Calculated properties

1. orthorhombic AlHf3N (space group #63), B substitutional on N, 1 in 6: r²SCAN (remark: doubtful) substitution energy 2.8 eV
2. triclinic GaPt3Ba3 (space group #2), Sr substitutional on Ba (next to 2 Ga and 6 Pt), 1 in 12: HSE substitution energy -0.1 eV
3. rhombohedral Rh3S8 (space group #148), Se substitutional on S (4-fold site), 1 in 24: MS-B86bl (remark: doubtful: it includes the strain energy of another functional's geometry) substitution energy 0.0 eV
4. tetragonal RhLaMgSi2 (space group #119), Sn substitutional on Si, 1 in 10: MS1 (remark: doubtful: it includes the strain energy of another functional's geometry) substitution energy 0.3 eV
5. Chevrel-phase Mo3Te4, Au substitutional on Mo, 1 in 12: r²SCAN substitution energy 1.3 eV
6. ZrSiC2 (space group P3m1), Ta substituting for Zr, 1 in 9: WC (remark: doubtful: it includes the strain energy of another functional's geometry) substitution energy 0.5 eV
7. tetragonal CrMnYSi2 (space group #119), La substitutional on Y, 1 in 5: GGA-PBEsol substitution energy 0.6 eV
8. tetragonal Cu4Ca2Si3P (space group #99), As substitutional on P, 1 in 4: r²SCAN substitution energy 0.3 eV
9. AgNCO (space group R-3), In substituting for Ag, 1 in 6: GGA-PBEsol substitution energy 0.0 eV
10. tetragonal NbTi2Si2 (space group #127), Zr substitutional on Ti, 1 in 12: r²SCAN-L (remark: doubtful: it includes the strain energy of another functional's geometry) substitution energy 0.0 eV
11. tetragonal Pd5La2P2 (space group #123), S substitutional on P, 1 in 8: r²SCAN substitution energy 0.2 eV
12. L12 Pt3Ti, Re substitutional on Pt, 1 in 24: GGA-PBEsol (remark: doubtful) substitution energy 0.8 eV
13. Cd4Zn2Se5Te (space group P3m1), P substituting for Se (site 2 of 5), 1 in 15: PET-OMat-S (machine-learned potential) substitution energy 1.6 eV
14. rhombohedral Bi3Se4 (space group #166), Mg substitutional on Bi (site 1 of 2), 1 in 12: r²SCAN+D3(BJ)-ATM substitution energy -2.4 eV
15. tetragonal TaHfSe (space group #129), W substitutional on Ta, 1 in 8: HSE06+D3(BJ) substitution energy 0.3 eV
16. orthorhombic Al3In4As7 (space group #44), Te substitutional on As (next to 3 Al and 1 In), 1 in 14: SOGGA (remark: doubtful) substitution energy 0.8 eV
17. A15 PdV3, Nb substitutional on Pd, 1 in 8: SevenNet-0 (machine-learned potential) substitution energy 1.4 eV
18. monoclinic Cd4MgSeTe4 (space group #8), As substitutional on Te (site 3 of 4), 1 in 12: mBEEF (remark: doubtful: it includes the strain energy of another functional's geometry) substitution energy 2.0 eV
19. tetragonal Zn2GeSiP4 (space group #82), Sn substitutional on Si, 1 in 4: HSE (remark: doubtful: it includes the strain energy of another functional's geometry) substitution energy 0.7 eV
20. β-gallium selenide (space group #194), Co substitutional on Se, 1 in 16: PET-OMat-S+D3(BJ) (machine-learned potential) substitution energy 3.7 eV
21. cubic SnCuSb (space group #216), Ni substitutional on Cu, 1 in 8: WC (remark: doubtful: it includes the strain energy of another functional's geometry) substitution energy -0.4 eV
22. tetragonal ZnPd4Y2Si3 (space group #115), Cd substitutional on Zn, 1 in 4: GGA-PBEsol substitution energy 0.8 eV
23. hexagonal Fe2CuAgO4 (space group #187), Au substitutional on Ag, 1 in 4: GGA-PBEsol (remark: doubtful: it relaxed to a cell whose proportions differ from the given one's by over 8%) substitution energy 0.1 eV
24. alpha-Ta2C (space group P-3m1), Ga substituting for Ta, 1 in 18: r²SCAN substitution energy 2.8 eV
25. cubic titanium disulfide, Si substitutional on Ti, 1 in 16: r²SCAN+SOC (remark: doubtful: it includes the strain energy of another functional's geometry) substitution energy 3.1 eV
26. Hf3W2Ti3Si8 (space group Pm), Ga substituting for Si (site 8 of 8), 1 in 16: HSE substitution energy 0.0 eV
27. triclinic Zn7Ir3 (space group #2), Ni substitutional on Zn (site 4 of 4), 1 in 21: SCAN+rVV10 (remark: doubtful: it includes the strain energy of another functional's geometry) substitution energy 0.0 eV
28. D022 NbPd3 (space group I4/mmm), Re substituting for Pd (site 1 of 2), 1 in 27: rev-vdW-DF2 (remark: doubtful: it includes the strain energy of another functional's geometry) substitution energy 1.4 eV
29. monoclinic HgAg2SiSSe3 (space group #8), Te substitutional on S, 1 in 4: r²SCAN substitution energy 0.8 eV
30. hexagonal silica (space group #182), H substitutional on O (site 1 of 2), 1 in 24: r²SCAN+rVV10 (remark: doubtful: it includes the strain energy of another functional's geometry) substitution energy 7.1 eV
31. rhombohedral VTi3CN3 (space group #160), B substitutional on N (site 2 of 3), 1 in 12: HSE (remark: doubtful: it includes the strain energy of another functional's geometry) substitution energy 1.6 eV
32. tetragonal tungsten oxytetrachloride (space group #79), Ta substitutional on W, 1 in 5: r²SCAN+rVV10 substitution energy -1.0 eV